First-principles data

When Ba8La(100) [I4/mmm] (thickness t = 6.3 Å) is calculated with r2SCAN, the nearest-neighbor distance averaged over all atoms is 4.152 angstrom, the vertical distance between the film's topmost and bottommost nuclei is 4.324 angstrom and the min. internuclear distance is 4.075 angstrom. When Ti3Nb3Ge4 [Amm2] is calculated with r2SCAN, the ρ is 7.261 g/cm3, the nearest-neighbor distance averaged over all atoms is 2.580 angstrom, the lattice parameter a is 3.509 angstrom, the b lattice parameter is 9.612 angstrom, the cell length c is 9.669 angstrom and the mean separation ⟨d⟩ between niobium and its 4 closest neighbors is 2.675 angstrom.